Calculated properties

suspended 10-cation-layer-thick TiO2 membrane cut parallel to the (110) plane of anatase (I41/amd), unpassivated
functional: r²SCAN+rVV10
remark: not checked against measurements
magnitude of the cation off-centring relative to the anions, parallel to the surface, at the centre of the film: 0.023 angstrom
magnitude of the cation off-centring relative to the anions, perpendicular to the surface, at the centre of the film: 0.000 angstrom

free-standing (110) slab of tetragonal (P42/nmc) HfO2 with 8 cation layers, indexing cell: 3.6 × 3.6 × 5.2 Å, adsorbates: none
functional: r²SCAN+rVV10
remark: not checked against measurements; it may have no barrier to the lower form; only metastable
magnitude of the cation off-centring relative to the anions, parallel to the surface, at the centre of the film: 0.027 angstrom
magnitude of the cation off-centring relative to the anions, perpendicular to the surface, at the centre of the film: 0.000 angstrom

unsupported 8-cation-layer ZrO2 (-101) slab cleaved from the monoclinic P21/c phase, 1 × (2 N replacing 3 O) per surface in a 35 Å² cell
functional: r²SCAN+rVV10
remark: not checked against measurements
magnitude of the cation off-centring relative to the anions, parallel to the surface, at the centre of the film: 0.056 angstrom
magnitude of the cation off-centring relative to the anions, perpendicular to the surface, at the centre of the film: 0.000 angstrom